DFT results

bare Cu(111), surface Cu atom (bonded to 9 Cu, and to Hf of the adsorbate; level with the adsorbate-free surface's top heavy atom; one of 2 alike) beside intact adsorbed Hf(OtBu)4, coverage 0.67 per nm²
functional: r2SCAN+rVV10
shortest Cu–Cu bond length: 2.47 angstrom
length of the longest copper–copper bond: 2.53 angstrom
length of the Cu-Hf bond to the adsorbed species: 2.94 angstrom